Simulation summary

Calculations on the tin impurity in the Σ = 5 (001) twist grain boundary of bcc molybdenum (1.01 solute atoms/nm²) with DFT-PBEsol (remark: the same calculation in r2SCAN missed its lab check) yield a segregation energy at the most favorable segregation site, referenced to the lowest-energy bulk Mo site (negative means segregation is favorable) of -0.69 eV.